Simulation summary

ωB97X-D3(BJ) predicts that the reactant complex of the gas-phase protolysis Ga(C2H5)2Cl + HCl → Ga(C2H5)Cl2 + C2H6 (singlet) has a Ga-C distance (bond that the reaction breaks) of 1.96 Å, a Ga-C Mayer bond order (bond that the reaction breaks) of 1.04, a H-Cl distance (bond that the reaction breaks) of 1.29 Å, a H-Cl Mayer bond order (bond that the reaction breaks) of 0.92, a Ga-Cl distance (bond that the reaction forms) of 2.79 Å and a Ga-Cl Mayer bond order (bond that the reaction forms) of 0.22.
ωB97X-D3(BJ) gives the transition state for protolytic elimination of CH₄ from Ga(CH₃)₃ + (CH₃)₃CNH₂ to form Ga((CH₃)₃CNH)(CH₃)₂ in the gas phase (on the S = 0 spin surface) a Ga-C distance (breaking bond) of 2.26 Å, a Ga-C Mayer bond order (breaking bond) of 0.52, a H-N distance (breaking bond) of 1.34 Å, a H-N Mayer bond order (breaking bond) of 0.36, a Ga-N distance (forming bond) of 2.00 Å and a Ga-N Mayer bond order (forming bond) of 0.63.